Computed values

* monoclinic B₅N₂SbPAs [No. 8]: DFT-HSE06 calculated energy gap 0.0 eV
* 3R-tungsten diselenide, +1% biaxial strain in the (0001) plane: rev-vdW-DF2 strain component in the direction normal to (0001) -0.685 %
* rhombohedral ordered InP₀.₇₅As₀.₂₅ [No. 160]: DFT-PBEsol E_form -0.2 eV/atom
* monoclinic CsCu₂Cl₂I [No. 11]: vdW-DF-cx calculated energy gap 2.3 eV
* tetragonal Ag₂Cu₂TiS₄ [No. 121]: PET-MAD-S 1.6 (machine-learned potential) G_VRH 20.63 GPa, VRH-averaged elastic modulus E 55.74 GPa, C11 100.6 GPa, C12 39.52 GPa, C13 48.17 GPa, C33 88.38 GPa
* tetragonal Zr₃Zn₂In [No. 123]: DFT-r2SCAN E_form -0.3 eV/atom
* rhombohedral GeCdZn₅Se₇ [No. 160]: DFT-HSE06 (remark: doubtful) electron band mass 0.76 m_e
* orthorhombic HRhS₂ [No. 31], +1% biaxial strain in the (010) plane: vdW-DF-cx mean atomic volume 16 Å³ per atom
* trigonal Li₃O [No. 162], on the lattice of Ag3O: HSEsol calculated energy gap 0.0 eV
* orthorhombic Sc₂TiZn₃ [No. 65]: PBEsol+SOC magnetic moment 0.1 μB per atom
* triclinic Sb₃AsNb₄O₁₆ [No. 1]: r2SCAN+D3(BJ) (remark: doubtful: it includes the strain energy of another functional's geometry) E_form -2.3 eV/atom
* Mg2SeTe [I-42d], -0.75% biaxial strain in the (100) plane: evGW0@PBEsol calculated min. direct gap 3.633 eV